Simulation summary

tetragonal TiW₇ in P4̄m2, no. 115 by r2SCAN → DOS within ~0.4 eV of E_F 0.624 states/eV per atom
S₃Sn₂, neutral S vacancy defect (4-fold site) in a sheet, supercell of 30 atoms, under sulfur-rich conditions by HSE06 → energy of formation 1.83 eV